Simulation summary

Task: estimate the crystal optics for second-harmonic generation (r2SCAN's bands, shifted to HSE06's gap) result for Pb3V4O13 (#143) (wavelength: 1064).
Answer: refractive-index anisotropy at 1064 nm 0.054 and min. phase-matched λ2ω 810 nm

Q: What does an independent-particle absorption spectrum (r2SCAN+rVV10, shifted to G0W0's gap) give for ZrSn (#216)?
A: The refractive-index anisotropy at 1064 nm is 0.000, the index of refraction n for 1064 nm light is 4.51 and the theoretical offset of the absorption edge above Eg is 0.03 eV.

Task: estimate the crystal optics for second-harmonic generation (r2SCAN+rVV10's bands, shifted to HSE06's gap) result for Ga(NH3)F3 (Aem2).
Answer: refractive-index anisotropy at 1064 nm 0.007

Q: What does an independent-particle absorption spectrum (r2SCAN, shifted to G0W0's gap) give for CaMgGe (#129) (remark: on G0W0's gap)?
A: The refractive-index anisotropy at 1064 nm is 0.011 and the index of refraction n for 1064 nm light is 3.98.

Q: What does an independent-particle absorption spectrum (r2SCAN, shifted to G0W0's gap) give for alpha-tin selenide (#62)?
A: The refractive-index anisotropy at 1064 nm is 0.694, the index of refraction n for 1064 nm light is 4.71 and the theoretical offset of the absorption edge above Eg is 0.19 eV.
Experimentally, it has a refractive index of 3.595 (extrapolated to infinite wavelength).

Q: What does an independent-particle absorption spectrum (r2SCAN+rVV10, shifted to G0W0's gap) give for NaAsTe2 (#166) (remark: on G0W0's gap)?
A: The refractive-index anisotropy at 1064 nm is 1.261 and the index of refraction n for 1064 nm light is 4.74.